First-principles data

When NaBN2H6 (space group P2_1/c) is calculated with r2SCAN, the pressure derivative of the band gap is 137 meV/GPa, the calculated band gap volume deformation potential is -2.25 eV, the calculated direct band gap deformation potential ∂Eg,dir/∂ln V is -2.42 eV and the bulk modulus (K) is 16.4 GPa.
When C14H26Cl8Cu2N4O2 (space group P-1) is calculated with r2SCAN+rVV10, the magnitude of e²qQ/h at the O site is 7.40 MHz and the highest NQR transition frequency for O is 2.07 MHz.
We ran r2SCAN on NaKP3 (space group Fmmm) and found that its valence-band separation Ev1 − Ev2 is 0.54 eV.
We ran r2SCAN+rVV10 shifted to the HSE06 gap on Rb2GeBr2F4 (space group I4/mmm) and found that its ordinary index no at 589 nm (E ⊥ c) is 1.54 and its c-axis refractive index at 589 nm is 1.65.
We ran r2SCAN on Pd3IrCa2Ge4 (space group P-4m2) and found that its unscreened Drude plasma frequency ħω_p is 4.66 eV, its minimum unscreened ħω_p over polarizations is 2.07 eV, its position of the lowest plasmon resonance is 14.10 eV, its localised surface plasmon Q factor (−ε1/ε2) for 633 nm light is 0.42, its αs (opaque sample) is 37 % and its fraction of daylight transmitted by a 10-nm-thick film is 33 %.
When In2Ti8C3N3 (space group P-3m1) is calculated with r2SCAN, the Ti 3d PDOS per atom integrated over occupied states is 2.7, the occupied Ti 3d band centre relative to EF is -2.99 eV, the In 5s PDOS per atom integrated over occupied states is 1.1, the occupied In 5s band centre relative to EF is -5.76 eV, the In 5p PDOS per atom integrated over occupied states is 2.3 and the occupied In 5p band centre relative to EF is -3.13 eV.
We ran r2SCAN on Hf2ZnB2 (space group Cmmm) and found that its stiffness matrix element C44 is 161 GPa, its stiffness matrix element C55 is 203 GPa and its stiffness matrix element C66 is 154 GPa.
We ran r2SCAN on TaSc2B6 (space group P6/mmm) and found that its interband contribution to ε2 at 3 eV is 15 and its interband contribution to ε2 at 5 eV is 7.5.
When C4H7N2O3PZn (space group P2_12_12_1) is calculated with r2SCAN+rVV10, the effective mass of electrons is 5.10 mₑ.
We ran r2SCAN on InZr3N (space group P4/mbm) and found that its volume per atom is 18.4 Å³/atom.
We ran r2SCAN on FeMgP (space group Pnma) and found that its minimum iron–phosphorus bond distance d_min is 2.39 Å and its minimum magnesium–phosphorus bond distance d_min is 2.62 Å.
We ran r2SCAN on CoMoNb6 (space group I4/mmm) and found that its ρλ product along the least favorable axis is 14.5 ×10⁻¹⁶ Ω m² and its transport spin polarization is -27 %.
When Zn5Ir6Si (space group Immm) is calculated with r2SCAN, the DOS at EF with SOC is 0.35 per eV per atom and the spin-orbit-corrected cohesive energy E_coh is 4.52 eV per atom.
We ran r2SCAN on Yb2SrO4 (space group Pnma) and found that its stiffness matrix element C44 is 77.2 GPa, its stiffness matrix element C55 is 66.4 GPa and its stiffness matrix element C66 is 63.7 GPa.
When C18H6Mn3O12 (space group P2_1/c) is calculated with r2SCAN+rVV10, the density-of-states mass of conduction electrons is 3.9 mₑ, the effective DOS Nc (T = 300 K) is 1.9e+20 cm^-3, the gap to the next-higher conduction band in the same spin channel is 0.00 eV, the separation between Ec↑ and Ec↓ is 0.10 eV, the effective hole mass for density of states calculations is 19 mₑ and the valence band effective density of states Nv at 300 K is 2.1e+21 cm^-3.
We ran r2SCAN+rVV10 on C17H12N2O4 (space group P-1) and found that its heat of formation is -0.11 eV per atom.